Simulation summary

GGA-PBE gives tetragonal TiNiSi2 (No. 123) (+1% (001) biaxial strain) a DOS within ~0.2 eV of EF of 0.476 states/eV per atom, an average Fermi velocity of 4.263 10⁵ m/s, an E_strain of 1.985 meV per atom and an avg. in-plane stress (+ = tension) of 2.573 GPa.
r²SCAN predicts that TaWN2 (Imm2) has a DOS within ~0.2 eV of EF of 0.337 states/eV per atom and an average Fermi velocity of 5.553 10⁵ m/s.
PW91 gives hexagonal LaPt5 (No. 191) (-1.5% (0001) biaxial strain) (remark: doubtful) a DOS within ~0.2 eV of EF of 0.613 states/eV per atom.
GGA-PBE gives trigonal CrSe2 (No. 164) a DOS within ~0.2 eV of EF of 0.599 states/eV per atom, an average Fermi velocity of 3.694 10⁵ m/s, a spin polarisation of the electronic states near the Fermi level of 65.77 % and a highest spin magnetic moment among all atomic sites of 2.445 μB.